{"compound": "ordered MgPb2S2.5Se0.5", "space_group": "Pmm2", "method": "vdW-DF2", "calculated largest energy gap near the Fermi level [eV]": 0.759, "calculated energy gap between occupied and unoccupied states [eV]": 0.759}
{"compound": "RbScTe2", "space_group": "P6_3/mmc", "method": "HSE06 hybrid DFT", "calculated bandgap [eV]": 1.67}
{"compound": "Mg2Th", "space_group": "Fd-3m", "method": "PBEsol+SOC", "DOS within ~0.4 eV of E_F [states/eV per atom]": 0.974}
{"compound": "Zr12ON3", "space_group": "P312", "method": "DFT (PBEsol)", "volume [Å^3/atom]": 17.7}
{"compound": "Sc4Rh2CoZn", "space_group": "R-3m", "system": "Ir on the Rh site, substitution level 1/8", "method": "r2SCAN meta-GGA", "a-axis lattice constant [Å]": 4.537, "unit-cell parameter c [Å]": 22.36, "⟨d⟩ from the doped site to its 14 NNs [Å]": 2.966, "ΔV/V (per-atom volumes) [%]": -0.026}
{"compound": "ordered InP0.2As0.6Sb0.2", "space_group": "C2", "system": "Si on the As site (site 2 of 3), substitution level 1/9", "method": "r2SCAN meta-GGA", "ΔE_sub [eV]": 1.76}
{"compound": "CuInHf2O6", "space_group": "R3", "system": "neutral Hf vacancy (site 1 of 2), 40-atom cell", "method": "DFT (PBEsol)", "calculated energy gap between occupied and unoccupied states [eV]": 0.000}
{"compound": "AgSbH4F2", "space_group": "I4/mmm", "method": "HSE06 hybrid DFT", "remark": "doubtful: it includes the strain energy of another functional's geometry", "excess enthalpy over a mechanical mixture of Fm-3m AgSbF6 and Fm-3m AgSbH6 [meV atom⁻¹]": -6.155}